First-principles data

Crystal  System  Method  Remark  Result
bare Rh(111)  band of the symmetric Rh-Al stretch of Al bonded to two C and three Rh (mixed with the motion of the slab's own bonds; one mode per cell) at the reacting site before the step Cl* + AlMe2* → AlMe2Cl (earlier: AlMe2Cl monomer dissociates at its bond to Cl), 1.0 nm² cell  DFT-PBEsol  such values missed their lab check in r2SCAN+rVV10  ω_harm 298 cm⁻¹
amorphous In-Ga-Zn oxide (In:Ga:Zn = 5:1:6)  O atom (bonded to 2 In and 2 Zn; 3.01 Å from the defect) at interstitial H (charge -1; as a hydroxyl; nearest metals Zn at 2.2 Å, Zn at 2.4 Å, In at 2.5 Å, Zn at 2.7 Å and In at 2.7 Å)  LAK on r²SCAN geometries  such values missed their lab check; a learned potential made the glass; it may ionize in a larger cell; metals trap two of the electrons, and in HSE06 such forms are almost never as stable as charge +1; the sign means little, as η is near 1  ¹⁷O quadrupolar coupling constant C_Q -1.38 MHz
4% biaxially tensile-strained free-standing ML 2H-MoS2 containing one P_S defect  -  rev-vdW-DF2  such values missed their lab check  charge-state transition level (0/-1) referenced to the VBM 0.45 eV; charge-state transition level (0/-1) under the CBM 0.45 eV; CTL (0/-1) w.r.t. vacuum -5.49 eV
In-Ga-Zn oxide (amorphous, 3:1:1 metal atomic ratio)  H atom (of a hydroxyl; nearest O at 0.979 and 1.76 Å; its O has Zn at 2.05 Å (which has 5 O), In at 2.21 Å (5 O), In at 2.50 Å (7 O)) at interstitial H (charge -1; as a hydroxyl; nearest metals Zn at 2.6 Å, In at 2.9 Å, In at 2.9 Å, Ga at 3.0 Å and In at 3.1 Å)  HSE06 on r²SCAN geometries  such values missed their lab check, which had only other elements; a learned potential made the glass; it may ionize in a larger cell; metals trap two of the electrons, and in HSE06 such forms are almost never as stable as charge +1  C_Q(²H) 0.249 MHz; quadrupolar asymmetry parameter ηQ 0.02